r2SCAN predicts that Sn at the (10-11)[1-210] symmetric tilt grain boundary of hcp Ru (0.66 nm² per solute atom) (remark: only its sign was checked against measurements) has a Δ(2γ_int) per solute atom in the Rice-Wang model, solute in the as-cleaved position (negative = embrittling) of -2.04 eV and a ΔW_sep per unit area, no solute redistribution after cleavage of -0.50 J/m^2.